rigid-ion Morse (force field) predicts that orthorhombic BST50 in #38 ([010] axis strained uniaxially by -1.5%) (remark: doubtful) has an energy relative to the unstrained cell of 1.367 meV/atom and a uniaxial stress, positive in tension of -2.338 GPa.

SevenNet-l3i5 (machine-learned potential) predicts that hcp aluminum (-2.4% (0001) biaxial strain, out-of-plane dimension fixed) has an energy relative to the unstrained cell of 12.68 meV/atom and a mean in-plane stress, positive in tension of -5.536 GPa.

PET-OMAD-S (machine-learned potential) predicts that rhombohedral potassium niobate ([11-20] axis strained uniaxially by -0.8%) has an energy relative to the unstrained cell of 0.351 meV/atom and a uniaxial stress, positive in tension of -1.080 GPa.

MACE-MPA-0 (machine-learned potential) predicts that monoclinic GeSi5N8 in #6 ([001] axis strained uniaxially by +2.4%) has an energy relative to the unstrained cell of 6.090 meV/atom and a uniaxial stress, positive in tension of 7.572 GPa.

GGA-PBE gives 3C-silicon carbide in #216 (biaxial ε∥ = +1%, (001) plane) an energy relative to the unstrained cell of 2.357 meV/atom and a mean in-plane stress, positive in tension of 4.115 GPa.

PBE+D4+U predicts that a sheet of ZnO (+0.75% biaxial strain in its plane) has an energy relative to the unstrained cell of 2.138 meV/atom and a mean in-plane stress, positive in tension of 1.258 N/m.

LAK gives orthorhombic In3GaPAs3 in #25 ([100] axis strained uniaxially by +1.5%) an energy relative to the unstrained cell of 1.641 meV/atom and a uniaxial stress, positive in tension of 1.337 GPa.

GGA-PBEsol gives rhombohedral bismuth ([1-100] axis strained uniaxially by -1.5%) an energy relative to the unstrained cell of 1.387 meV/atom and a uniaxial stress, positive in tension of -0.799 GPa.

PET-MAD-S 1.6 (machine-learned potential) gives cubic Pb2ZrNbO6 in #225 (biaxial ε∥ = +2.4%, (001) plane) an energy relative to the unstrained cell of 17.12 meV/atom and a mean in-plane stress, positive in tension of 7.837 GPa.

non-SCC DFTB (tight binding) gives hexagonal silica in #180 (biaxial ε∥ = +2%, (0001) plane) an energy relative to the unstrained cell of 4.465 meV/atom and a mean in-plane stress, positive in tension of 2.757 GPa.

GGA-PBE predicts that HfTiO4 in Cm (+1% biaxial strain in the (010) plane) has an energy relative to the unstrained cell of 2.266 meV/atom and a mean in-plane stress, positive in tension of 2.859 GPa.

GGA-PBEsol predicts that trigonal In2Ga2As3P in #156 (biaxial ε∥ = +3%, (10-10) plane) has an energy relative to the unstrained cell of 16.34 meV/atom and a mean in-plane stress, positive in tension of 3.531 GPa.

PET-MAD-S 1.6 (machine-learned potential) gives rhombohedral Zr3Mo2N5 in #166 (biaxial ε∥ = -0.5%, (0001) plane) an energy relative to the unstrained cell of 0.722 meV/atom and a mean in-plane stress, positive in tension of -2.018 GPa.

DFT-LDA gives CsCl in Pm-3m (-3% biaxial strain in the (110) plane) an energy relative to the unstrained cell of 10.42 meV/atom and a mean in-plane stress, positive in tension of -1.849 GPa.

r²SCAN+D3(BJ) gives MoSeS in P-3m1 (-1.5% uniaxial strain along [11-20]) an energy relative to the unstrained cell of 2.867 meV/atom and a uniaxial stress, positive in tension of -3.123 GPa.

SevenNet-l3i5 (machine-learned potential) predicts that tetragonal nickel oxide in #131 ([100] axis strained uniaxially by +1%) has an energy relative to the unstrained cell of 0.450 meV/atom and a uniaxial stress, positive in tension of 1.291 GPa.

GGA-PBEsol gives GeSiN2O in P21 (+2% uniaxial strain along [010]) an energy relative to the unstrained cell of 3.864 meV/atom and a uniaxial stress, positive in tension of 5.122 GPa.

GGA-PBE predicts that TaNbAsP in Pmm2 (-0.75% biaxial strain in the (001) plane) has an energy relative to the unstrained cell of 2.246 meV/atom and a mean in-plane stress, positive in tension of -2.658 GPa.

MACE-MPA-0 (machine-learned potential) predicts that cubic Hf4CoIr3Sb4 in #215 ([111] axis strained uniaxially by -3%) has an energy relative to the unstrained cell of 10.13 meV/atom and a uniaxial stress, positive in tension of -5.277 GPa.

PET-OMAD-S (machine-learned potential) gives NaSi2N3 in Cmc21 (+2.25% shear strain between [100] and [001]) an energy relative to the unstrained cell of 1.379 meV/atom and a shear stress of 1.869 GPa.

PET-OMAD-S (machine-learned potential) predicts that orthorhombic W6Ag in #69 (biaxial ε∥ = +1.6%, (100) plane) has an energy relative to the unstrained cell of 8.525 meV/atom and a mean in-plane stress, positive in tension of 5.304 GPa.

PET-OMat-S+D3(BJ) (machine-learned potential) predicts that gamma-GaSe in R3m (+3% biaxial strain in the (0001) plane) has an energy relative to the unstrained cell of 14.12 meV/atom and a mean in-plane stress, positive in tension of 2.943 GPa.

GGA-PBE gives HfO2 in Pca21 (-1.5% biaxial strain in the (001) plane) an energy relative to the unstrained cell of 7.202 meV/atom and a mean in-plane stress, positive in tension of -6.962 GPa.

PET-OMat-S (machine-learned potential) predicts that orthorhombic In2PbP2 in #63 ([100] axis strained uniaxially by +0.8%) has an energy relative to the unstrained cell of 0.405 meV/atom and a uniaxial stress, positive in tension of 0.621 GPa.